First-principles data

| formula | space group | functional | result |
|---|---|---|---|
| LiScPo2 | P-3m1, trigonal | r2SCAN+rVV10 | mean electron effective mass 0.68 m_e |
| intermetallic Ba2Au4Ga3Sn | P-4m2, tetragonal | DFT (r2SCAN) | electrons per atom (filled shells, Ba 5p) 6.0; band centre from the Fermi level (filled shells, Ba 5p) -13.64 eV; electrons per atom (filled shells, Au 5d) 9.6; band centre from the Fermi level (filled shells, Au 5d) -4.93 eV; electrons per atom (filled shells, Ga 4s) 1.5; band centre from the Fermi level (filled shells, Ga 4s) -6.11 eV |